Simulation summary

We ran r2SCAN on orthorhombic GaInCaO4 (space group Cmcm) and found that its calculated direct band gap is 2.02 eV.

When NbRhZn (space group P63/mmc) is calculated with r2SCAN, the mean imaginary part of the interband dielectric function from 800 to 2500 nm is 32.